We ran r²SCAN+rVV10 on the etch step (*O)3SiF + COF2(g) → (*O)2SiF2 + *OCOF (COF2 breaking the Si-O back bond) on α-cristobalite SiO₂(101) surface with a coverage of 4.9 F/nm² (1.63 nm² cell) and found that its Si-F distance at the transition state (a bond that the reaction forms) is 1.83 Å, its O-C distance at the transition state (a bond that the reaction forms) is 1.71 Å, its scissile F–C bond length in the transition structure is 1.64 Å, its scissile Si–O bond length in the transition structure is 1.78 Å and its lower bound on the magnitude of the TS imaginary frequency is 299 cm^-1.